First-principles data

HSE06-D3(BJ)//r2SCAN+rVV10 predicts that the etch step *Ta + *OH + HF(g) + HF(g) → *Ta-F + HF(g) + H2O(g) (HF turning OH into H2O, with a second HF as the proton's relay) on OH-functionalized amorphous Ta2O5 at 4.7 OH/nm² (at a site with one Ta that starts bonded to O at 1.88, O at 1.89, O at 1.90, O at 1.91 and O at 2.05 Å, 1.27 nm² cell) (remark: one patch of a glass that a learned potential made; the surface is metastable, as it has a lower form) has a lowest unoccupied energy level of the slab relative to vacuum after the reaction step and removal of any gaseous product of -3.05 eV.
HISS predicts that the Te_O defect in bixbyite indium oxide (N↑ − N↓ equivalent to 1 μB at q = +3 and 0 μB at q = +2, higher-lying local minimum at q = +2) (remark: it has rearranged away from the named sites; one charge is never the lowest (negative U)) has a configuration-coordinate difference ΔQ between the q = +3 and q = +2 equilibrium geometries of 5.40 amu^½ Å and a peak atomic displacement for the +3/+2 charge-state pair of 0.43 Å.
HSE06+rVV10 on r2SCAN+rVV10 geometries predicts that one In adatom on freestanding perfect 1H-MoS2 monolayer with the in-plane lattice expanded by 2% biaxially (remark: not checked against measurements) has an energy barrier for passing through the monolayer from the landing site of 5.10 eV.
rev-vdW-DF2 predicts that N(CH3)2(ads) → CH3NCH2(ads) + H(ads) on CoSi2(110) with mixed Co/Si termination (remark: this method missed its lab check) has an Ea from the adsorbed reactant of 1.18 eV.
transition-state theory on HSE06-D3(BJ)//r2SCAN+rVV10 gives the etch step PF3(g) → F (on 2 Mo) + PF2 (near the surface, with no covalent bond to it) (PF3 breaking its P-F bond) on monolayer MoS2 with top-side S vacancies at one per 16 top S sites (A_cell = 1.40 nm²) (remark: not checked against measurements) a log10 of the elementary-step rate per free surface site in s⁻¹ from the gas at p = 1 Torr and T = 25 °C of -21.2, a log10 of the elementary-step rate per free surface site in s⁻¹ from the gas at p = 1 Torr and T = 250 °C of -11.1, a log10 of the elementary-step rate per free surface site in s⁻¹ from the gas at p = 1 Torr and T = 600 °C of -5.4, a log10 of the rate constant in s⁻¹ for reaction from the adsorbed state at 25 °C of -15.8, a log10 of the rate constant in s⁻¹ for reaction from the adsorbed state at 250 °C of -3.8 and a log10 of the rate constant in s⁻¹ for reaction from the adsorbed state at 600 °C of 2.7.
r2SCAN+rVV10 predicts that the band of the O-H stretch of OH bonded to Hf (the higher in wavenumber of 2 such; one mode per cell) at the reacting site after the step Hf-O-H* + Ti(OMe)4 → Hf-O-Ti(OMe)3* + MeOH (earlier: HfCl4 binds at O-H and loses Cl as HCl, then H2O replaces the grafted group's Cl with OH, releasing HCl (three times)) on low-cristobalite SiO2(101) (single-silanol coverage: 4.9 nm⁻²) (1.6 nm² per periodic cell) (remark: such values missed their lab check in r2SCAN+rVV10; the product may have lower forms) has a harmonic frequency of 3892 1/cm, an anharmonic wavenumber ν̃_anh (Morse approximation) of 3707 1/cm and a harmonic frequency with H replaced by D of 2836 1/cm.
LDA on r2SCAN+rVV10 geometries predicts that an unsupported (101) thin film of I41/amd anatase TiO2 with a thickness of 6 metal-atom layers ((2×1) slab cell, clean, 1 Ta-for-Ti and 1 N-for-O substitutions per 39 Å² surface unit cell, dopants at the slab centre) (remark: not checked against measurements) has a solution energy (taking up monoclinic TaON and giving off rutile TiO2) of 0.605 eV per Ta and a magnitude of the doping-induced change in the vacuum-level step of 0.01 eV.
r2SCAN+rVV10 gives a 5-atom Sb nanocluster on the (0001) face of 4H-SiC, with one hydrogen atom bound to each outermost silicon atom (most stable three-dimensional or standing geometry) a smallest Sb-Sb separation within the cluster of 2.80 Å, a distance to the nearest surface H atom of 3.12 Å, a total Bader charge of the cluster of 0.05 e, a Σm_Hirshfeld over the cluster atoms (spin only) of 1.0 μ_B and an E_adh, frozen free-cluster reference (positive = bound) of 0.50 eV.